Computed values

Crystal  System  Functional  Remark  Result
non-crystalline Hf2Si2O5N2  reaction Hf-O + HBr → Hf-Br + H-O of one molecule with one Hf-O bond, at one 2.02 Å bond picked for a low transition state, with the attacked Hf bonded to 3 O and 2 N, and the leaving O to 1 Si and 1 Hf at an angle of 104° to the bond  PBE0-D3(BJ) on r2SCAN+rVV10 geometries  a learned potential made the glass; the attacked bond doesn't fully break  computed zone-center band gap of the transition-state supercell 4.97 eV; computed Γ–Γ gap of the periodic cell in the product configuration 4.93 eV
non-crystalline GeSe2  reaction Ge-Se + HF → Ge-F + H-Se of one molecule with one Ge-Se bond, at a typical Ge–Se–Ge linkage of 103°, breaking bond 2.41 Å, target Ge bonded to 4 Se, leaving Se to 2 Ge  PBE0-D3(BJ) on r2SCAN+rVV10 geometries  a learned potential made the glass  computed Γ-point band gap of the cell before the molecule is introduced 2.59 eV; computed cell bandgap at the Γ point with the molecule adjacent, prior to reaction 2.58 eV; computed Γ–Γ gap of the periodic cell in the product configuration 2.56 eV
non-crystalline SrTiO3  reaction Ti-O + NH3 → Ti-NH2 + H-O of one molecule with one Ti-O bond, at a representative 1.78 Å Ti–O bond, attacked Ti coordinated by 4 O, leaving O by 1 Ti and 3 Sr at 99°, 108° and 133° to the bond  r2SCAN+rVV10  a learned potential made the glass  computed Γ-point band gap of the cell before the molecule is introduced 3.28 eV; computed cell bandgap at the Γ point with the molecule adjacent, prior to reaction 3.27 eV
non-crystalline Al2SiO5  reaction Al-O + HCl → Al-Cl + H-O of one molecule with one Al-O bond, single reaction site chosen for low ETS and low E_product, 1.7 Å bond, first shell of attacked Al: 4 O, of leaving O: 2 Al, θ(Al–O–Al) = 126°  PBE0-D3(BJ) on r2SCAN+rVV10 geometries  a learned potential made the glass  computed Γ-point band gap of the cell before the molecule is introduced 6.47 eV